First-principles data

Within BEEF-vdW, diindium selenide (C2/m) (4 GPa) (remark: doubtful: it includes the strain energy of another functional's geometry) is found to have an enthalpy relative to the Pnnm structure of -76.43 meV/atom.